Computed values

rhombohedral Fe8 Hf3 W1 in R3m
functional: r²SCAN
magnetic moment: 1.4 μB per atom

orthorhombic Ba1 Bi2 Eu1 Mg1 in Cmc2$_{1}$
functional: r2SCAN+rVV10
magnetic moment: 1.4 μB per atom

monoclinic Pu1 Rb2 Sn1 Te4 in P2/m
functional: r2SCAN+rVV10
magnetic moment: 0.6 μB per atom

Sr2YCo2GaO7 in Ima2
functional: r2SCAN+U
magnetic moment: 0.0 μB per atom

tetragonal Cr1 In1 Ni6 in P4/mmm
functional: r²SCAN
magnetic moment: 0.2 μB per atom

orthorhombic Ni1 Se3 V1 in Ama2
functional: r2SCAN+rVV10
magnetic moment: 0.0 μB per atom

monoclinic S3 Ti2 in Cc
functional: r²SCAN
magnetic moment: 0.0 μB per atom

tetragonal Au3 Hf1 Mg2 in P4/mmm
functional: r²SCAN
magnetic moment: 0.0 μB per atom

tetragonal Ca2 Co1 Ge3 Pt4 in P$\bar{4}$m2
functional: r²SCAN
magnetic moment: 0.0 μB per atom

hexagonal Mn12 P7 U2 in P$\bar{6}$
functional: r²SCAN
magnetic moment: 0.1 μB per atom

U6Co in I4/mcm
functional: r²SCAN
magnetic moment: 0.2 μB per atom

cubic Br6 Fr2 Pa1 in Fm$\bar{3}$m
functional: r2SCAN+rVV10
magnetic moment: 0.1 μB per atom